Calculated properties

With r2SCAN, we obtain for Br hopping between interstitial positions in calcium difluoride (Fm-3m, No. 225) (path: the lowest for long-range travel within one plane, charge -1) (remark: a rival form or path lies close; it may have changed its form; not checked against measurements) a migration barrier at a hydrostatic volume change of -1.5% of 0.253 eV, a migration barrier at a hydrostatic volume change of +1.5% of 0.349 eV, a migration barrier at -2% biaxial strain in the (001) plane in the most favourable orientation of 0.117 eV and a migration barrier at -1% strain under uniaxial stress along [110] in the most favourable orientation of 0.296 eV.
Calculations on a pair made of a N-for-O substitution and a Si-for-Hf substitution (N_O–Si_Hf) in hafnium zirconate (Pc, No. 7) (polar orthorhombic phase, Hf and Zr in alternate (001) planes, charge 0, spin 1/2, on the O site with 2 Hf and 1 Zr at a mean 2.11 Å, about C1 symmetry, nucleus: N with 1 Si at 1.83 Å, 1 Hf at 2.25 Å and 1 Zr at 2.32 Å, part of the defect and with the most spin) with DD-PBE0 on HSE06 geometries (remark: this charge is never the stable one) yield an isotropic ¹⁴N hyperfine coupling a of 24.2 MHz, an axial ¹⁴N hyperfine coupling b (A∥ = a + 2b) of 38.3 MHz, a quadrupole coupling eQVzz/h of ¹⁴N of 4.88 MHz and a net spin on the atom (in its Voronoi cell) of 0.839 electrons.
Calculations on the Si2Cl6* → 2SiCl3* step on Si-terminated NbSi2(10-12) + 5.2 I/nm² (lateral cell area: 1.53 nm²) with r2SCAN+rVV10//rev-vdW-DF2 (remark: the same calculation in rev-vdW-DF2 missed its lab check on clean surfaces' barriers; the clean surface's value is doubtful; only an estimate, as no saddle converged; it binds differently on the clean surface) yield an energy of the transition state less that on the clean surface, both relative to the gas of 1.36 eV.
Calculations on an O dangling bond (backed by one Si) with added F near the interface of SiO2 on Si(001) (model 3) (d_int = 5.4 Å (in a-SiO2, from interface #1)) with HISS (remark: one site in one model; the site was built around H, so may be tight; a lower structure may be missing; the passivant doesn't stay bonded at the defect; the defect moves or rebonds away from this site; not checked against measurements) yield a passivation reaction energy (negative if exothermic) exchanging atoms with F2 molecules (Fermi level at mid-gap of Si) of -1.70 eV and a passivation reaction energy (negative if exothermic) from HF, releasing 1/2 H2 (Fermi level at mid-gap of Si) of 1.34 eV.
With rev-vdW-DF2//r2SCAN+rVV10, we obtain for the reaction N(g) → N(surface) on N-covered Ag(111) at a coverage of 6.9 N atoms/nm², starting from the clean surface (A = 0.86 nm² per surface cell) (remark: r2SCAN+rVV10 missed its lab check; a rebuilt layer, which a real surface needn't reach) a mean reaction energy (from zero up to this coverage) of -2.67 eV.
Calculations on the gas-phase protolysis RhF6 + HN(CH3)2 → Rh(N(CH3)2)F5 + HF with transition-state theory with Eckart tunneling on ωB97M-V//ωB97X-D3(BJ) (remark: this method missed its lab check on rates; in ωB97M-V at 300 °C it's limited by collisions, so only an upper bound; needs a change of spin, so may be far slower; overstated, as the saddle lies below the reactants) yield a log10 of the reaction probability per collision (100 °C, quartet path, high-pressure limit) of 0.0, a log10 of the reaction probability per collision (200 °C, quartet path, high-pressure limit) of 0.0, a log10 of the reaction probability per collision (300 °C, quartet path, high-pressure limit) of 0.0 and a log10 of the reaction probability per collision (400 °C, quartet path, high-pressure limit) of 0.0.
With HSE06//r2SCAN+rVV10, we obtain for originally bare GaN(10-10) in which 2.0 N per nm² were replaced by 3 Br apiece (A = 0.99 nm² per surface cell) a shift of the vacuum level from the unmodified surface (against the potential deep in the slab) of 1.37 eV.
Calculations on an Au-for-Ga substitution (Au_Ga) in gallium monoarsenide (1×10^20 uncharged defects per cm³, each with 2 unpaired electrons) with PBEsol (partly with r2SCAN force constants) + T-matrix and Boltzmann transport (remark: the same calculation in r2SCAN missed its lab check; leaves out scattering by the defect's spin or reorientation; rough, as its electronic state depends on the k-points) yield a lattice thermal conductivity at 300 K (with only the defect's mass change) of 22.1 W/(m K) and a lattice thermal conductivity at 300 K (with only the defect's force-constant change) of 18.1 W/(m K).
With ωB97X-D3(BJ), we obtain for the gas-phase oxidative-addition pathway from Pt(CH3)2(CO)2 + GeH4 to PtH(GeH3)(CH3)2(CO)2 a Hirshfeld charge on the Pt in the first reactant of 0.27 e, a Ge-H distance (reacting bond in the second reactant) of 1.53 Å, a Ge-H Mayer bond order (reacting bond in the second reactant) of 0.96 and a Hirshfeld charge on the Ge in the second reactant of 0.24 e.
Calculations on the reaction O-H* + O-AlMe2* → (O)2AlMe* + CH4 (later ligand exchange; following O-H* + AlMe3 → O-AlMe2* + CH4; the grafted Al is bonded to one O and one OH of the surface) on amorphous Ta2O5 surface bearing 4.7 OH groups per nm² (lateral cell area of 1.27 nm²) with RPBE//r2SCAN+rVV10 (remark: not checked against measurements; one patch of a glass that a learned potential made) yield a reaction energy (to the separated products) of -0.45 eV, a reaction energy (to the separated products, at the best site found) of -1.05 eV, a reaction energy (to the adsorbed products, before desorption) of -0.36 eV and a desorption energy of the gaseous product of -0.09 eV.
With r2SCAN+rVV10, we obtain for the reaction OH* + N2H4 → NHNH2* + H2O (surface group's replacement) on hydroxylated wurtzite ZnO(0001) with 5.6 bridging OH/nm² (lateral cell area of 1.08 nm²) (remark: the polar slab has an unscreened field) a Bader charge of the reacting O atom at the transition state of -1.27 e, a Bader charge of the reacting N atom at the transition state of -0.82 e and a Bader charge of the reacting H atom at the transition state of 0.56 e.
With PBEsol on rescaled r2SCAN geometries, we obtain for a freestanding 0.62 nm thick membrane with (010) surface orientation, made of titanium disilicide (Fddd, No. 70) (j ∥ [10-1], 300 K, a < b < c setting, 9 layers of atoms, top and bottom cleaved 0.72 Å beyond the next Ti layer to expose Si, top covered with an ordered array of 4.9 F adatoms per nm²) (remark: not checked against measurements) a ballistic conductance per width (Fermi level shifted by -0.2 eV) of 3.07 G₀/nm, a ballistic conductance per width (Fermi level shifted by -0.1 eV) of 2.37 G₀/nm, a ballistic conductance per width (Fermi level shifted by +0.1 eV) of 2.49 G₀/nm and a ballistic conductance per width (Fermi level shifted by +0.2 eV) of 3.24 G₀/nm.
With PBEsol, we obtain for the band of the Si-O stretch of OH bonded to Si (mixed with the motion of the slab's own bonds; 3 modes per cell) at the reacting site after the step Ga-O-H* + HfCl4 → Ga-O-HfCl3* + HCl (earlier: GaMe3 binds at O-H and loses Me as CH4, then H2O replaces the grafted group's Me with OH, releasing CH4 (twice)) on α-cristobalite SiO2(101) surface with 4.9 single silanol groups per nm² (A_cell = 1.6 nm²) (remark: not checked against measurements; another conformer than in r2SCAN+rVV10; the product may have lower forms; rough, from few k-points) an infrared intensity (per cell, summed over both in-plane directions) of 270 km/mol.
Calculations on the gas-phase allyl/hydride exchange between CpMo(CO)2(C3H5) and AlH(CH3)2, forming CpMo(CO)2H and Al(CH2CHCH2)(CH3)2 with ωB97M-V//ωB97X-D3(BJ) yield a Eckart tunneling factor at the highest transition state (100 °C) of 1, a Eckart tunneling factor at the highest transition state (200 °C) of 1, a Eckart tunneling factor at the highest transition state (300 °C) of 1 and a Eckart tunneling factor at the highest transition state (400 °C) of 1.
With LAK on r2SCAN geometries, we obtain for an O atom (neighbours Zn at 1.96 Å (which has 4 O), Zn at 2.04 Å (4 O), Zn at 2.05 Å (4 O), In at 2.14 Å (5 O); 2.43 Å from the defect) at an O vacancy (charge +2; the missing O was bonded to 1 In and 3 Zn; nearest metals Zn at 1.8 Å, Zn at 2.0 Å, Zn at 2.2 Å, In at 2.4 Å and Ga at 3.5 Å) in amorphous multicomponent oxide with In, Ga and Zn cations in a mole ratio of 1:1:4 (remark: such values missed their lab check; a learned potential made the glass; the sign means little, as η is near 1) a quadrupole coupling C_Q of ¹⁷O of -1.96 MHz and a field-gradient asymmetry η of 0.76.
With RPBE on r2SCAN+rVV10 geometries, we obtain for a wurtzite-structured Al0.86Sc0.14N(0001) thin film with tungsten-terminated WN(0001) top and bottom electrodes shorted together (WN of NiAs structure type constrained to the film's in-plane cell, ordered alloy 8 cationic layers thick with minority cations along zigzag chains, one domain, sharp interfaces) (remark: the same calculation in HSE06 missed its lab check) an electron barrier (interface that the polarization points away from) of 1.18 eV, an electron barrier (interface that the polarization points toward) of 1.92 eV, a hole barrier (interface that the polarization points away from) of 2.37 eV and a hole barrier (interface that the polarization points toward) of 1.63 eV.